First-principles data

With r2SCAN on r2SCAN+rVV10 geometries, we obtain for an Al atom (in C4H10Al; bonded to 2 C, and to O of the surface) of reacted AlEt3 (split into C4H10Al (on O) and C2H5 (on Si)) on amorphous SiO2 with a surface Si-CH3 density of 4.1 nm⁻² (coverage = 0.69/nm2) (remark: one small patch, and a learned potential made the glass; other products may be lower) a ground-state Bader charge of Al of 2.29 e, a Bader atomic charge q(Al) in the core-hole final state, hole charge counted of 2.39 e and an increase in the adsorbate's Bader electron population with the core hole (an overestimate of the charge transfer) of 0.21.
With PBEsol + transition-state theory with r2SCAN vibrations, we obtain for VAl3 (space group I4/mmm) (stoichiometric compound, Al3Ti-type (D0_22) structure) (remark: the same calculation in r2SCAN missed its lab check on diffusion in compounds; a lower path may exist) an activation energy for net-transport (non-tracer) diffusion of V along the c axis at 300 °C of 4.08 eV, a log10 of the mass-transport (non-tracer) diffusion coefficient of V along the c axis in cm²/s at 100 °C of -54.6, a log10 of the mass-transport (non-tracer) diffusion coefficient of V along the c axis in cm²/s at 300 °C of -35.4 and a log10 of the mass-transport (non-tracer) diffusion coefficient of V along the c axis in cm²/s at 400 °C of -30.0.
Calculations on the gas-phase dissociative electron attachment e⁻ + GaMe3(OMe2) → GaMe3⁻ + Me2O with ωB97M-V//ωB97X-D3(BJ) (remark: not checked against measurements) yield a thermochemical threshold at 0 K of 0.73 eV.
With r2SCAN+rVV10, we obtain for a single Ru adatom on suspended single-layer 1H-MoS2 in which one vertical S pair is replaced by O (at its landing site) a net Bader charge of Ru of 0.51 e, a Hirshfeld magnetic moment of Ru of 1.50 μB, a M_tot of 2 μB, a r_min(Ru–O) of 2.19 angstrom, a r_min(Ru–S) of 2.24 angstrom and a r_min(Ru–Mo) of 2.61 angstrom.
Calculations on Mo(NH)(PF3)2* → Mo(PF3)2* + NH* on the Mo/N-terminated β-Mo2N(001) surface with optB88-vdW//rev-vdW-DF2 (remark: this method puts whole depositions too far uphill) yield a surface reaction energy ΔE, each adsorbate in its own cell of -0.07 eV.
With r2SCAN+rVV10, we obtain for the reaction Si-H* + B2H6 → Si-B2H5* + H2 on Si(100) (2×1) reconstructed surface with every dimer atom capped by one H (slab cell with a surface area of 1.18 nm²) (remark: other bonds change too) a bond distance of the new B-Si bond in the final state of 2.16 angstrom.
Calculations on MeOH adsorbed on a free monolayer of h-BN (adsorbed without dissociation, 0.74/nm²) with r2SCAN+rVV10 yield an adsorption-induced deformation energy of the surface of 0.00 eV, an adsorbate preparation energy of 0.00 eV, an interaction energy of the deformed adsorbate and surface of -0.22 eV, a nonlocal dispersion component of E_ads of -0.11 eV, a zero-point energy change upon adsorption (ΔZPE) of 0.02 eV and a highest normal-mode wavenumber of the adsorbate in the harmonic approximation of 3775 cm-1.
Calculations on a shorted ferroelectric capacitor with P4mm BaTiO3(001) meeting the terminal Ir plane of IrAl(001) at both interfaces (17 cation planes thick, ending in TiO2, CsCl-type IrAl strained to fit the film, abrupt single-domain model, at the interface that the polarization points toward) with r2SCAN+rVV10 (remark: not checked against measurements; the electrode is strained by up to 6.2%) yield an interlayer spacing between the last cation layer of the film and the first electrode layer of 1.96 angstrom, a corrugation of the electrode plane nearest the film of 0.00 angstrom, a Bader charge summed over the near half of the electrode, per interface area of 0.19 e/nm², a ⟨q_Bader⟩ of the film's outermost O atoms of -1.17 e and a Δz_max of the film's O beyond its outermost cations of -0.12 angstrom.
Calculations on F on O's site in amorphous In-Ga oxide (In:Ga = 2:1) (at an O site originally bonded to Ga at 1.83 Å, In at 2.03 Å, In at 2.11 Å) with DD-PBE0 (remark: a learned potential made the glass; not checked against measurements; one site in one model; the ion has left its site, so it's more like an interstitial near a neutral vacancy) yield an E_CBM - E(−/+) of -0.65 eV.
With rev-vdW-DF2, we obtain for surface-bound Mo(OH) on silicon-terminated tetragonal MoSi2(112) a shortest Mo–Si bond length between adsorbate and surface of 2.50 angstrom, a shortest adsorbate-surface Mo-Mo bond length of 3.24 angstrom, an intra-adsorbate Mo–O bond length of 1.89 angstrom and an intra-adsorbate O–H bond length of 0.97 angstrom.
With ωB97M-V//r2SCAN+rVV10, we obtain for the etch step PF3(g) → F (on 1 Hf) + PF2 (on 2 Hf and 1 O) (PF3 breaking its P-F bond) on HfO2(-111) (monoclinic phase, bare surface) (A = 1.31 nm² per surface cell) (remark: not checked against measurements; the path starts from an adduct) an adsorption energy of the reactant in the initial state, negative when bound of -1.43 eV.
With r2SCAN ΔSCF, we obtain for a Zn atom (with a share of the trapped electrons; neighbours O at 1.97, 1.99 and 2.14 Å; nearest metal Zn at 2.54 Å; 1.82 Å from the defect) at an O vacancy (charge 0; the missing O was bonded to 1 In and 3 Zn; nearest metals Zn at 1.4 Å, Zn at 1.8 Å, In at 2.0 Å, Zn at 2.5 Å and Zn at 3.1 Å) in non-crystalline In-Zn oxide of metal composition In:Zn = 1:3 (remark: not checked against measurements; a learned potential made the glass; the structure isn't a minimum in HSE06) a Zn 2p core-level binding energy shift relative to the Zn average in the defect-free film of 0.05 eV.
Calculations on gaseous Pd(O2CH)⁺ (singlet, cation of: (formato)palladium) with ωB97M-V//ωB97X-D3(BJ) yield a ΔE_elec(triplet − singlet) of 0.33 eV.
With r2SCAN+rVV10, we obtain for a surface Mo atom (bonded to 10 Mo, and to W of the adsorbate; level with the adsorbate-free surface's top heavy atom) beside the adsorbed product of the step WF5* → WF4* + F* (earlier: WF6 dissociates at its bond to F) on clean Mo(110) (coverage = 0.89/nm2) (remark: the product may have lower forms) a minimum bond distance r_min(Mo–Mo) of 2.64 angstrom, a longest Mo–Mo bond length of 3.20 angstrom and a substrate–adsorbate bond distance d(Mo–W) of 2.49 angstrom.
With HSE06 (partly with r2SCAN force constants) + T-matrix and Boltzmann transport, we obtain for hafnium incorporated on the magnesium sublattice in rock-salt MgO (defect charge +2, conc. 1E20 cm-3, temp. 300 K, relaxation-time approx., w/o free-carrier scattering) (remark: the same calculation in r2SCAN missed its lab check on dopants that give free carriers; the defect's scattering is probably a little low) a cut-off frequency below which phonon modes account for 50% of the lattice heat conduction of 6.7 THz and a Λ_ph at 50% cumulative κ_ph of 21 nm.
Calculations on one Co atom on a free-standing graphene membrane with a F-terminated nanopore made by removing one six-membered ring, with 6 rim atoms bearing one F each with RPBE on r2SCAN+rVV10 geometries (remark: not checked against measurements; a trap on the path costs more to leave) yield a penetration barrier through the sheet from the landing site of 0.82 eV.
Calculations on a surface Al atom (bonded to 6 Ni and 2 Al, and to F of the adsorbate; 0.2 Å above the adsorbate-free surface's top heavy atom) beside reacted CF3 (split into CF2 (on Ni) and F (on Al)) on clean NiAl(110) (coverage = 1.08/nm2) with r2SCAN+rVV10 (remark: other products may be lower) yield a smallest bonded Al–Ni distance of 2.52 angstrom, an Al-Ni bond length (max) of 2.68 angstrom, a minimum bond distance r_min(Al–Al) of 2.89 angstrom, a longest Al–Al bond length of 2.95 angstrom and a substrate–adsorbate bond distance d(Al–F) of 1.69 angstrom.
With PBEsol on r2SCAN+rVV10 geometries, we obtain for the 8-formula-unit perovskite SrHfO3 cell containing 2 Ta in place of Hf and 1 vacant Sr site (stress-free P1 cell, most stable ordering found, pseudocubic frame with a ≤ b ≤ c) (remark: not checked against measurements) a mean Born effective charge Z*_aa of Sr of 2.47 e, a bb component of the Born effective charge tensor averaged over Sr sites of 2.51 e, a mean strontium Born dynamical charge along c of 2.53 e, a mean Born effective charge Z*_aa of Hf of 5.96 e, a bb component of the Born effective charge tensor averaged over Hf sites of 5.89 e and a mean hafnium Born dynamical charge along c of 6.04 e.
Calculations on interstitial magnesium in monoclinic Ga2O3 with HSE06 + a hydrogenic model with r2SCAN's band mass (remark: a lower state may be missing; the host's gap may be too narrow; this method missed its lab check) yield an E(+/2+) - E_VBM of 4.10 eV, an E_CBM - E(+/2+) of 0.12 eV, an E(0/+) - E_VBM of 4.19 eV and an E_CBM - E(0/+) of 0.03 eV.
With B3LYP-D4/C-PCM, we obtain for the first transition state in the aqueous cleavage of the Si-As bond of Si(OH)3-AsH2 (a cluster model of arsenic-doped silicon) by F⁻ (3 further explicit waters, etchant at 1 mol/L, associative path; at this point: Si-F forms) a length of the Si–As bond to the leaving group of 2.380 angstrom, a modulus of the imaginary frequency ω_i of 135 cm-1, an interatomic distance r(Si-F) for the developing bond of 2.209 angstrom and an angle between the forming bond and the leaving-group bond of 80 degrees.
With PBEsol on HSE06 geometries, we obtain for gallium incorporated on the indium sublattice in bixbyite In2O3 (charge +1, spin 1/2, on the In site with 6 O at a mean 2.18 Å, about C1 symmetry, nucleus: In with 6 O at 2.12 to 2.23 Å, 2.23 Å from the atom with the most spin) (remark: the isotropic part lacks core polarization) an A_iso(¹¹⁵In) of -119 MHz and a b(¹¹⁵In) (A∥ = a + 2b) of -1.98 MHz.
With r2SCAN + harmonic transition-state theory, we obtain for O-vacancy defect near the interface of an amorphous HfO2 film on amorphous SiO2 (5.5 Å into the amorphous HfO2 from interface 1, total charge +2, reaction: H in the O vacancy + H on a nearby anion → the vacancy + H2) (remark: one path at one site in one model; only H's modes are counted; no tunnelling; not checked against measurements) a ratio of forward rate constants for H and D, k_f(H)/k_f(D), at 125 °C of 2.6 and a ratio of forward rate constants for H and D, k_f(H)/k_f(D), at 400 °C of 1.9.
With ωB97M-V//ωB97X-D3(BJ), we obtain for the gas-phase dissociative electron attachment e⁻ + Ni(OMe) → Ni⁻ + OCH3 (remark: not checked against measurements) a thermochemical threshold at 0 K of 1.72 eV.
With DFT (r2SCAN), we obtain for tetragonal-phase WSi2(110) / TiN(111) (N-terminated) coincidence interface containing interstitial C (most stable solute position, Γ = 1/0.71 atoms/nm², 4:9 interface supercell, twisted by 0.2°, TiN lattice strained 1.2% and 0.4%) (remark: an idealized interface, with no sites tried inside the TiN) a shortest C–Si interatomic distance involving the solute of 1.84 angstrom, a shortest C–W interatomic distance involving the solute of 2.32 angstrom, a Bader charge of the C solute of -2.41 e and a V_Vor(C solute) of 11.3 Å3.
Calculations on indium incorporated on the aluminum sublattice in cubic AlSb (with 1 × 10²⁰ cm⁻³ of charge-neutral defects) with HSE06 (partly with r2SCAN force constants) + T-matrix and Boltzmann transport (remark: the same calculation in r2SCAN missed its lab check) yield a relative decrease in lattice thermal conductivity κ_L at 300 K of 50 % and an extra thermal resistivity at T = 300 K of 15 m K/kW.
Calculations on gaseous HCOOMe (name: methyl formate) with r2SCAN-D4//ωB97X-D3(BJ) (remark: not checked against measurements; the ion is at best metastable) yield an adiabatic electron affinity (optimised anion fragmented but still loosely held together) of 0.02 eV and a vertical detachment energy of the anion (weakly bound fragments) of 3.61 eV.
Calculations on Al substituting for Co at the Σ5 (310)[001] symmetric tilt grain boundary in fluorite CoSi2 (number of solute atoms per unit GB area = 1.12 nm⁻²) with DFT (PBEsol) (remark: not checked against measurements; a lower structure may exist) yield an E_seg (best site, relative to the matching site in bulk CoSi2, negative if bound) of -2.19 eV.
Calculations on interstitial H (charge 0; as H on metal; nearest metals Ga at 2.1 Å, Ga at 2.1 Å, Ga at 2.6 Å, Ga at 3.0 Å and Ga at 3.1 Å) in non-crystalline In-Ga oxide of metal composition In:Ga = 1:5 with DFT (r2SCAN) (remark: not checked against measurements; a learned potential made the glass; this form is never the stable one in HSE06) yield a standard deviation of the full EPR spectrum due to In, Ga and H hyperfine splittings of 22.8 mT, a standard deviation of the full EPR spectrum due to In, Ga and H hyperfine splittings excluding the largest-contributing nucleus of 7.9 mT and a normalized participation ratio of the spin density (~180-atom cell) of 0.022.
Calculations on the aqueous equilibrium [PbCl3]⁻ + Cl⁻ + H2O ⇌ [PbCl4(H2O)]²⁻ with ωB97M-V/C-PCM//B3LYP-D4 with no outer waters (remark: the same calculation in ωB97M-V/SMD missed its lab check) yield a log10 of the stability constant at 25 °C of -2.6.
Calculations on titanium incorporated on the germanium sublattice in rhombohedral GeTe with G0W0 from r2SCAN + r2SCAN+rVV10 relaxation energies (remark: spin-orbit coupling matters here, and is left out; less sure for a partly filled d or f shell; a charge may not be stable; a doubtful quasiparticle; not converged with the cell's size; not checked against measurements) yield an E(+/2+) - E_VBM of 0.28 eV.
With ωB97X-D3(BJ), we obtain for gaseous SeH(NMe2)⁻ (doublet, in loosely held pieces, anion of: (dimethylamido)hydridoselenium) a shortest d(Se–H) of 1.470 angstrom and a Se-N internuclear distance of 4.361 angstrom.
With transition-state theory with Eckart tunneling on CCSD(T)//ωB97X-D3(BJ), we obtain for the gas-phase formation of Ga(CH3)2I and SiH2ICH3 from Ga(CH3)3 and SiH2I2 via ligand exchange (remark: not checked against measurements; its basis overbinds saddles with such heavy atoms, so the barrier is probably too low) a decadic logarithm of the reaction rate constant in cm³ per molecule per second at 100 °C in the high-pressure limit of -28.2, a decadic logarithm of the reaction rate constant in cm³ per molecule per second at 200 °C in the high-pressure limit of -25.4, a decadic logarithm of the reaction rate constant in cm³ per molecule per second at 300 °C in the high-pressure limit of -23.5 and a decadic logarithm of the reaction rate constant in cm³ per molecule per second at 400 °C in the high-pressure limit of -22.2.